Calculated properties

1. SiGeO4 (Cm): r²SCAN+D3(BJ)-ATM energy of mixing ΔE_mix (reference states: SiO2 and GeO2, both in space group I-4) 9.459 meV/atom